First-principles data

We ran a mean-field microkinetic model on optB88-vdW//rev-vdW-DF2 (worse than guessing on published processes) on thermal ALD of Mo on Mo(110) from MoOCl3, then Si2H6 (doses: 10 Pa for 2 s then 100 Pa for 10 s, with 5 s purges) (remark: this model missed its lab check; some by-products' volatility is assumed; no growth of Mo, with solid MoSi2 favoured; that may be false, as this functional puts deposition too far uphill; the outcome rests on a by-product's vapour pressure, which is very unsure) and found that its net GPC (Mo, 100 °C) is 0.032 atoms/nm².
We ran r2SCAN on r2SCAN+rVV10 geometries on a surface Si atom (bonded to 4 Ni and Si, and to O of the adsorbate; level with the adsorbate-free surface's top heavy atom) beside intact adsorbed MoOCl4 on bare NiSi(010), in the setting Pnma, whose b is the shortest axis (coverage 0.89 per nm²) (remark: the thin slab distorts; the surface is metastable, as it has a lower form; at best metastable, as a reacted form is lower) and found that its ground-state Bader charge of Si is 1.02 e and its QTAIM charge of Si in the presence of the core hole, including the hole's charge is 0.37 e.
We ran r²SCAN on an In atom (neighbours O at 2.10, 2.13, 2.18, 2.18 and 2.21 Å; nearest metal Ga at 3.00 Å; 2.24 Å from the defect) at an O vacancy (charge +1; the missing O was bonded to 4 In; nearest metals In at 2.1 Å, In at 2.2 Å, In at 2.6 Å, In at 2.6 Å and In at 3.7 Å) in amorphous multicomponent oxide with In, Ga and Zn cations in a mole ratio of 3:1:1 (remark: a learned potential made the glass; it may ionize in a larger cell; this form is never the stable one in HSE06) and found that its s-orbital spin population in the atom's PAW sphere is 0.028 electrons, its on-site p spin magnetisation within the PAW radius is 0.019 electrons and its net spin of d character in the atom's projector augmented-wave sphere is 0.005 electrons.
When Ti(HN(CH3)2)N adsorbed on N/Ti-terminated TiN(100) is calculated with rev-vdW-DF2, the adsorbate net charge from Bader charge analysis is -0.02 e, the Δφ on adsorption at 1.07 nm² per adsorbate is -0.64 eV and the highest harmonic wavenumber of the adsorbate is 3293 1/cm.
We ran r2SCAN-D4//PBE0-D3(BJ) on the gas-phase reaction Ta(O)Et3 → Ta(O)HEt2 + C2H4 (remark: not checked against measurements) and found that its ΔrH(298 K) is 132.3 kJ mol⁻¹.
We ran r²SCAN on wurtzite Al0.67Sc0.33N in which Zn replaces 8.33% of the cations and O replaces 8.33% of the anions (stress-free, one quasi-random Al28Sc16Zn4N44O4 cell, single domain) (remark: not checked against measurements) and found that its piezoelectric stress coefficient e33 is 2.88 C/m², its piezoelectric stress coefficient e31 is -0.75 C/m², its piezoelectric stress coefficient e15 is -0.21 C/m² and its e31,f is -2.70 C/m².
When the reaction H2(g) + Cl* → H* + HCl(g) (exchange with a surface group; the molecule's H atom bonds to the surface group's Cl atom, and the rest of the molecule stays on the surface) at a surface Ga atom on otherwise clean GaN(11-20) (a neighbouring N bears H, 1.14 nm² cell) is calculated with HSE06-D3(BJ)//r2SCAN+rVV10 (remark: not checked against measurements), the ΔE_ads before reaction (negative if bound) is -0.21 eV, the E_rxn (separated products vs. separated reactants) is 1.20 eV, the product-complex energy relative to the separated reactants (products adsorbed, not yet desorbed) is 0.47 eV and the desorption energy of the gaseous product is 0.73 eV.
We ran HSE on interstitial Ni inside the layer in free-standing monolayer 1T-SnS2 (remark: the same atoms are lower as another defect; not checked against measurements) and found that its binding energy of the free neutral atom to the sheet (positive if bound) is 2.19 eV.
When an O atom (bonded to 4 In; 2.73 Å from the defect) at interstitial H (charge -1; as a hydroxyl; nearest metals In at 2.4 Å, In at 2.6 Å, In at 2.6 Å, In at 2.9 Å and In at 3.0 Å) in amorphous In-Zn-O with In:Zn = 5:1 is calculated with LAK on r2SCAN geometries (remark: such values missed their lab check; a learned potential made the glass; it may ionize in a larger cell; metals trap two of the electrons, and in HSE06 such forms are almost never as stable as charge +1; includes a lasting rearrangement of the glass), the ¹⁷O NMR quadrupolar coupling parameter C_Q is -2.01 MHz.
We ran r2SCAN+rVV10 on perovskite SrTiO3 with 1 Al for Ti and 1 Nb for Ti in 4 formula units (lowest arrangement found, stress-free, space group P4/m, pseudocubic axes a ≤ b ≤ c) (remark: not checked against measurements) and found that its a-axis lattice constant is 3.874 Å, its unit cell parameter b is 3.874 Å, its c lattice parameter is 3.917 Å, its Vf.u. is 58.79 Å3 and its ⟨B–X–B⟩ angle (B = octahedral cation, X = bridging anion) is 172.6 °.
We ran r2SCAN+rVV10 on rescaled rev-vdW-DF2 geometries on one O-for-Si substitution 3.1 Å deep in C54-type TiSi2(111) with Si termination (axes a < b < c, O relaxes off the site) (remark: the same calculation in rev-vdW-DF2 missed its lab check on pure metals; the clean surface is partly reconstructed) and found that its substitutional formation energy E_f (μ_O from gaseous H2O minus H2, μ_Si from bulk solid Si) is 1.32 eV and its impurity segregation energy, E(this site) − E(same site type 4.4 Å deep) is -0.30 eV.
We ran rev-vdW-DF2//r2SCAN+rVV10 on Pt(PF3)4 adsorbed on α-cristobalite SiO2(101) with 4.9 × 10¹⁴ single silanols per cm² (coverage 0.61 per nm², intact) (remark: the same calculation in r2SCAN+rVV10 missed its lab check) and found that its adsorption energy (negative if bound) is -0.53 eV.